{"formula": "InScO3", "sg": "R3c", "case": "(11-20) surface, 10.9 Å film", "xc": "PBEsol", "remark": "doubtful: it includes the strain energy of another functional's geometry", "surface energy σ [J/m^2]": 1.40}